First-principles data

scandium hafnium nitride (Sc2HfN3) in P-3m1 was studied in GGA-PBEsol (remark: doubtful: two programs disagree under PBEsol), where its bulk resistivity × MFP, c direction equals 19.41 10⁻¹⁶ Ω m².
Ru2Rh intermetallic in P6_3/mmc was studied in GGA-PBEsol, where its bulk resistivity × MFP, c direction equals 5.125 10⁻¹⁶ Ω m².